{"compound": "intermediate in the aqueous cleavage of the Si-O bond of Si(OH)2-O in the ring Si(OH)2O(SiH2O)3 (a cluster model of SiO2) by HF with H3PO4", "system": "3 further explicit waters, etchant at 1 mol/L, its parts already together, associative path; at this point: adduct", "method": "ωB97M-V/SMD//B3LYP-D4", "Si-O Wiberg bond order (bond to the leaving group)": 0.51, "intrinsic atomic orbital charge on the central Si [e]": 1.90, "intrinsic atomic orbital charge on the leaving O [e]": -1.00, "Si-F Wiberg bond order (new bond)": 0.46}
{"compound": "the second transition state in the aqueous cleavage of the Si-O bond of Si(OH)3-OGe(OH)3 (a cluster model of SiGe's oxide) by HO2⁻ (keeping its O-O bond)", "system": "3 further explicit waters, etchant at 1 mol/L, associative path; at this point: Si-O breaks", "method": "ωB97M-V/SMD//B3LYP-D4", "Si-O Wiberg bond order (bond to the leaving group)": 0.23, "intrinsic atomic orbital charge on the central Si [e]": 1.88, "intrinsic atomic orbital charge on the leaving O [e]": -0.99}
{"compound": "first transition state in the aqueous cleavage of the Si-O bond of Si(OSiH3)2(OH)-OH (a cluster model of SiO2) by two HF", "system": "3 further explicit waters, etchant at 1 mol/L, its parts already together, associative path; at this point: Si-F forms and H transfer", "method": "ωB97M-V/SMD//B3LYP-D4", "Si-O Wiberg bond order (bond to the leaving group)": 0.75, "intrinsic atomic orbital charge on the central Si [e]": 1.90, "intrinsic atomic orbital charge on the leaving O [e]": -0.90, "Si-F Wiberg bond order (forming bond)": 0.24}
{"compound": "first intermediate in the aqueous cleavage of the Si-O bond of Si(OH)2F-OH by water (helped by H3PO4)", "system": "3 further explicit waters, etchant at 1 mol/L, associative path; at this point: adduct", "method": "ωB97M-V/SMD//B3LYP-D4", "Si-O Wiberg bond order (bond to the leaving group)": 0.73, "intrinsic atomic orbital charge on the central Si [e]": 1.94, "intrinsic atomic orbital charge on the leaving O [e]": -0.92}
{"compound": "TS3 (aq.) of Si-O bond hydrolysis in cluster Si(OSiH₃)(OH)₂-OSiH₃ modelling SiO₂ by neutral water", "system": "4 further explicit waters, in pure water, associative path; at this point: H transfer", "method": "ωB97M-V/SMD//B3LYP-D4", "Si-O Wiberg bond order (bond to the leaving group)": 0.41, "intrinsic atomic orbital charge on the central Si [e]": 1.86, "intrinsic atomic orbital charge on the leaving O [e]": -0.90}
{"compound": "second intermediate in the aqueous cleavage of the Si-O bond of Si(NH2)2(OH)-OSiH3 (a cluster model of silicon oxynitride) by HF2⁻ with NH4⁺", "system": "3 further explicit waters, etchant at 1 mol/L, its parts already together, associative path; at this point: adduct", "method": "ωB97M-V/SMD//B3LYP-D4", "Si-O Wiberg bond order (bond to the leaving group)": 0.70, "intrinsic atomic orbital charge on the central Si [e]": 1.90, "intrinsic atomic orbital charge on the leaving O [e]": -1.02, "Si-F Wiberg bond order (new bond)": 0.57}
{"compound": "first transition state in the aqueous cleavage of the Si-O bond of Si-OH at a corner of the cube Si8O12, whose other corners bear H (a cluster model of SiO2) by OH⁻", "system": "3 further explicit waters, etchant at 1 mol/L, associative path; at this point: Si-O forms and H transfer", "method": "ωB97M-V/SMD//B3LYP-D4", "Si-O Wiberg bond order (bond to the leaving group)": 0.77, "intrinsic atomic orbital charge on the central Si [e]": 1.91, "intrinsic atomic orbital charge on the leaving O [e]": -0.90, "Si-O Wiberg bond order (forming bond)": 0.19}
{"compound": "second intermediate in the aqueous cleavage of the Si-O bond of Si(OH)2-O in the ring Si(OH)2O(SiH2O)3 (a cluster model of SiO2) by H2PO4⁻", "system": "3 further explicit waters, etchant at 1 mol/L, associative path; at this point: adduct", "method": "ωB97M-V/SMD//B3LYP-D4", "Si-O Wiberg bond order (bond to the leaving group)": 0.32, "intrinsic atomic orbital charge on the central Si [e]": 1.86, "intrinsic atomic orbital charge on the leaving O [e]": -0.85}